Computed values

- atom of thallium dislodged from its site in a GaAs lattice held at +1% strain: DFT-PBEsol energy of the Frenkel pair 4.77 eV, pair's relaxation volume -1.49 Å³